Calculations on an inhibitor layer of aniline (bound by aniline → C6H6N* + ½ H2) on pristine Ru(10-10) (0.92 nm² periodic slab model) with rev-vdW-DF2//r2SCAN+rVV10 (remark: r2SCAN+rVV10 missed its lab check on layers' densities and losses; its electronic state is in doubt; this form may be reached only by further steps) yield a saturation coverage, until sites run out or further molecules gain over 2.0 eV less than the first of 3.3 molecules per nm².